tetragonal Mg2Ni2AgZn5 (space group P4/mbm) / r2SCAN / occupation n_3d per Ni atom: 9.1 / normalized first moment of the occupied Ni 3d projected density of states about EF: -1.87 eV / occupation n_4d per Ag atom: 9.9 / normalized first moment of the occupied Ag 4d projected density of states about EF: -5.47 eV / occupation n_3d per Zn atom: 10 / normalized first moment of the occupied Zn 3d projected density of states about EF: -7.71 eV